RPBE run on HfZrAlN3 (space group P3m1) finished: volume per atom = 11.1 Å³ per atom
GGA-PBEsol run on InGaMgO4 (space group R3m) finished: softest optical mode frequency at q = 0 (negative if unstable) = 98.01 cm-1, one-third of the trace of the high-frequency dielectric tensor = 4.014, long-wavelength refractive index n∞ averaged over polarisation directions = 2.003, optical birefringence (extraordinary minus ordinary) = -0.054
GGA-PBEsol run on ScTiC2 (space group R-3m), +2% uniaxial strain along [0001] finished: average Poisson strain = -0.562 %
GGA-PBE run on LaSc2LuO6 (space group R32) finished: lattice parameter a = 5.702 Å, c lattice constant = 13.87 Å, ρ = 6.377 g/cc, mean distance to the closest neighbouring atom = 2.127 Å
PET-OMat-S (machine-learned potential) run on CoCuAl4 (space group P4/mmm), at 2.5 GPa finished: volume per atom = 15.2 Å³ per atom
GGA-PBEsol run on Fe3Co2Pt (space group P4/mmm) finished: volume per atom = 11.8 Å³ per atom
GGA-PBE run on Al2AsSb (space group R3m), +2% biaxial strain in the (11-20) plane finished: volume per atom = 27.5 Å³ per atom
GGA-PBEsol run on HfTiO4 (space group P21/m), on the lattice of HfZrO4 finished: theoretical Eg^dir = 2.577 eV
vdW-DF2 run on Au4C2N3F3 (space group P-62m) finished: volume per atom = 16.9 Å³ per atom
DFT-LDA run on PdPtCo2O4 (space group C2/m), +1% biaxial strain in the (010) plane finished: volume per atom = 9.9 Å³ per atom
SevenNet-l3i5 (machine-learned potential) run on Cs4F2ICl (space group P4/mbm) finished: B0 = 12 GPa
r2SCANh run on Ta3VO10 (space group Pm), +0.75% biaxial strain in the (100) plane finished: theoretical E_gap = 2.55 eV
DFT-LDA run on ZrCl4 (space group P2/c), +2.25% shear strain between [010] and [001] (remark: doubtful) finished: harmonic mean of the directional hole effective masses = 1.380 m_e
PET-MAD-S 1.6 (machine-learned potential) run on MgZn2O3 (space group P3m1), +1.5% biaxial strain in the (0001) plane (remark: without LO-TO splitting) finished: highest phonon wavenumber at q = 0 (without LO–TO splitting) = 590 cm-1
r2SCAN meta-GGA run on Y3TlP4 (space group Pm-3m) finished: B0 = 84 GPa
MS2 run on TaHfSi (space group P3212) (remark: doubtful: it includes the strain energy of another functional's geometry) finished: ΔHf = -0.24 eV per atom